Computed values

Ag₃Au₈ (C2/m), (100) face, slab thickness = 4.4 Å
functional: DFT (r2SCAN)
remark: doubtful
work function φ: 5.04 eV

CoW₂ (I4/mcm), (100) face, slab thickness = 11.8 Å
functional: DFT (r2SCAN)
⟨d_NN⟩: 2.460 Å
slab thickness between the outermost nuclei: 10.29 Å
smallest interatomic separation: 2.373 Å

HfN₆Ti₅ (P4/mmm), neutral Hf antisite on the Ti site (site 2 of 3), vs. pure elements, 48 atoms/cell
functional: r²SCAN+SOC
remark: doubtful: it includes the strain energy of another functional's geometry
E_f: 0.28 eV

AsBa₃ (R3̄m), (112̄0) face, slab thickness = 9.2 Å
functional: DFT (PBEsol)
work function φ: 2.34 eV

Be2ZnTe3 (Cc), (010) surface, 12.2 Å film
functional: hybrid DFT (HSE06)
computed band gap: 2.60 eV

CuSe2Br (P21/c), As substituting for Se (site 1 of 2), 1 in 16
functional: r²SCAN+D3(BJ)
total spin magnetic moment of the cell: 1 μ_B
highest spin magnetic moment among all atomic sites: 0.185 μ_B

PbSe₅Sn₄ (C2/m), neutral H interstitial, supercell of 30 atoms
functional: TM
computed highest occupied to lowest unoccupied eigenvalue gap: 0.000 eV

Ag₃CoCu₂ (C2/m)
functional: DFT (PBEsol)
polycrystalline P-wave velocity: 4.351 km/s
transverse wave speed c_T in a polycrystalline solid: 1.921 km/s
elastic-constant Debye temperature T_D: 268.3 K

Al₂IrRh (Fm3̄m)
functional: DFT-LDA
computed band gap: 0.00 eV

CrIr₃ (Pm3̄m), Ag substitutional on Cr, site fraction 1/8
functional: DFT (r2SCAN)
DOS near E_F (about ±0.4 eV): 0.765 states/eV per atom
spin polarization near the Fermi level: 23.54 %
total spin magnetic moment of the cell: 8.169 μ_B
highest spin magnetic moment among all atomic sites: 2.431 μ_B

CaCd3O2S2 (Pmm2)
functional: DFT (r2SCAN)
electron effective mass m*: 0.18 m₀

Cs2TaF2Br4 (C2/m)
functional: DFT (PBEsol)
remark: without LO-TO splitting
top zone-centre optical mode: 589 1/cm

Mg₃Pb₅S₈ (Amm2), neutral S vacancy defect (site 6 of 6), vs. pure elements, 32 atoms/cell
functional: hybrid DFT (HSE06)
remark: doubtful: it includes the strain energy of another functional's geometry
E_f: 2.55 eV

Ag2CdSnS4 (I-42m), Pb substituting for Sn, 1 in 4
functional: HSE03+SOC
computed largest spacing between adjacent energy levels near the Fermi level: 0.836 eV
computed highest occupied to lowest unoccupied eigenvalue gap: 0.836 eV

Cl₂F₂Tc (Cmmm), neutral Cl antisite on the Tc site, vs. pure elements, 30 atoms/cell
functional: hybrid DFT (HSE06)
remark: doubtful: it includes the strain energy of another functional's geometry
E_f: 6.92 eV

D022 NbPd3 (I4/mmm), Au substituting for Pd (site 1 of 2), 1 in 27
functional: MS-PBEl
remark: doubtful: it includes the strain energy of another functional's geometry
substitution energy E_sub: 0.26 eV